| compound | symmetry | case | functional | remark | result |
|---|---|---|---|---|---|
| gas-phase reaction Ba(OMe)2 → Ba(OMe) + OMe | - | - | a collision-limit estimate on ωB97M(2)//PBE0-D3(BJ) | not checked against measurements | log10 of the upper-bound first-order rate constant (s⁻¹) in the high-pressure limit at 200 °C -25.5; log10 of the upper-bound first-order rate constant (s⁻¹) in the high-pressure limit at 300 °C -18.2; log10 of the upper-bound first-order rate constant (s⁻¹) in the high-pressure limit at 400 °C -13.1 |
| gaseous GaH2I | - | name: dihydridoiodogallium | binary-encounter-Bethe (BEB) theory on Hartree-Fock orbitals with an ωB97M-V threshold | not checked against measurements | 10 eV total electron ionisation (EI) cross-section 0.0983 Å²; 12 eV total electron ionisation (EI) cross-section 0.937 Å²; 15 eV total electron ionisation (EI) cross-section 2.64 Å²; 20 eV total electron ionisation (EI) cross-section 4.98 Å²; 30 eV total electron ionisation (EI) cross-section 7.57 Å²; 50 eV total electron ionisation (EI) cross-section 9.09 Å² |
| the reaction CH2CHCH2* → CH2CCH2* + H* on Ru(0001) | - | - | optB88-vdW//rev-vdW-DF2 | not checked against measurements | surface reaction energy ΔE, each adsorbate in its own cell -0.12 eV |
| shorted FeCAP made of (001)-oriented Pca21 ZrO₂ and Pd(111) electrodes | - | 8 cation planes thick, fcc Pd strained to fit the film, abrupt single-domain model, polarization counted from cubic fluorite | TASK on r²SCAN+rVV10 geometries | the same calculation in r2SCAN+rVV10 missed its lab check; the electrode is strained by up to 5.9%; includes any change in the interface's bonding | Φn(P away from electrode) − Φn(P toward electrode) -0.36 eV |
| non-crystalline InGaZnO₄ formed by cooling at 270 kelvin per picosecond | - | In atom (neighbours O at 2.04, 2.10, 2.23, 2.29, 2.33 and 2.63 Å; nearest metal Ga at 2.92 Å; 3.8 Å from the defect) at an O vacancy (charge +2; the missing O was bonded to 1 In, 1 Ga and 1 Zn; nearest metals Ga at 1.7 Å, Zn at 2.4 Å, In at 2.9 Å, Zn at 3.1 Å and In at 3.6 Å) | LAK ΔSCF on r²SCAN geometries | not checked against measurements; a learned potential made the glass; the structure isn't a minimum in HSE06; without the cell's charged background, about 0.2 eV higher per unit of positive charge | In 3d binding energy relative to the average for indium in the defect-free film 0.36 eV |
| Mo(110) slab with a p(2×1) array of O adatoms in threefold-coordinated hollows (½ monolayer) | - | Ge atom (bonded to 4 H) of intact adsorbed GeH4, coverage 0.89 per nm² | PBEsol ΔSCF on r²SCAN+rVV10 geometries | its lab check passed, but had no case like this; a 3p hole stands in for the 3d one; at best metastable, as a reacted form is lower | Ge 3d5/2 core-level binding energy relative to EF (calibrated against one experimental peak) 30.11 eV |
| Be-doped rocksalt Al₀.₇₅Sc₀.₂₅N with 12.5% cation substitution and charge-compensating vacancies on 4.17% of the nitrogen sites | - | stress-free, one quasi-random Al30Sc12Be6N46 cell | r2SCAN | not checked against measurements | unit-cell parameter a 4.190 Å |
| removal of one fluorine atom from an isolated PdF₃ molecule to leave PdF₂ | - | - | ωB97M-V//ωB97X-D3(BJ) | not checked against measurements; a ground state's spin is unsure | BDE(0 K) 1.76 eV |
| bare NiSi(010), in the setting Pnma, whose b is the shortest axis | - | surface Ni atom (bonded to 3 Si, and to N of the adsorbate; level with the adsorbate-free surface's top heavy atom) beside intact adsorbed NO, coverage 0.89 per nm² | PBEsol ΔSCF on r²SCAN+rVV10 geometries | its lab check passed, but had no case like this; the thin slab distorts; the surface is metastable, as it has a lower form; at best metastable, as a reacted form is lower | EB(Ni 2p3/2) − EB(substrate Ni 2p3/2) -0.98 eV |
| o-ScRuSi | - | r2SCAN structure, axes b < a < c | r2SCAN | - | ⟨vF⟩ 2.94 ×10⁵ m/s |
| Cu(acac)2* + O* → Cu(CH₃C(O)CHC(CH₂)O)(acac)* + OH* on Cu(111) | - | acac: acetylacetonate | optB88-vdW//rev-vdW-DF2 | this method puts whole depositions too far uphill | surface reaction energy ΔE, each adsorbate in its own cell -0.31 eV |
| W(001)/o-Hf₀.₅Zr₀.₅O₂/W(001) heterostructure with excess O at an areal density of 6.0 nm⁻² | - | added O atom (bonded to 4 W at 1.95 to 2.12 Å; in the electrode's outer plane that the polarization points away from) at interstitial O (in the electrode's outer plane that the polarization points away from) in a stack | r2SCAN | one small model of the interface; the stack has a lower, rebuilt form | ground-state atoms-in-molecules (AIM) charge on O -1.25 e |
| amorphous indium-gallium oxide (3:1 In:Ga) | - | Ga atom (bonded to 4 O; to 5 O without the defect; 2.23 Å from the defect) at an O vacancy holding two H (charge +2; as one H on metal and a hydroxyl; the missing O was bonded to 2 In and 2 Ga; nearest metals Ga at 2.0 Å, In at 2.2 Å, Ga at 2.2 Å, In at 2.7 Å and Ga at 3.4 Å) | r2SCAN | such values missed their lab check; a learned potential made the glass | quadrupole interaction constant C_Q of the ⁷¹Ga nucleus 36.2 MHz; ηQ 0.78 |
| cobalt disilicide | No. 225 | Sn diffusion via vacancies, on Si's site, paired with a vacancy of Si | PBEsol on r²SCAN geometries | not checked against measurements; a structure wasn't relaxed in its final electronic state; the host rearranges differently round the pair and the lone vacancy | solute–vacancy binding enthalpy at 0 K (positive when the pair is bound) 0.39 eV |
| anatase TiO2 with 1 Zn for Ti and 2 Sb for Ti in 8 formula units | - | lowest arrangement found, stress-free, space group P2, the ideal anatase cell's axes a ≤ b, single domain at 0 K and fixed strain | LDA | the same calculation in r2SCAN+rVV10 missed its lab check | minimum principal static relative permittivity 18.8; intermediate principal static dielectric constant 25.1; static relative permittivity εr (maximum principal value) 30.2 |
| (010)-oriented β-Ga₂O₃ with a hydroxylated surface (5.8 terminal and 5.8 bridging OH/nm² before exchange) on which bromine has displaced 0.7 OH/nm² | - | reaction OH(surface) + 1/2 Br2(g) → Br(surface) + 1/2 O2(g) + 1/2 H2(g), 1.37 nm² cell | rev-vdW-DF2//r²SCAN+rVV10 | not checked against measurements | mean energy change of the reaction on going from zero to this coverage 1.33 eV |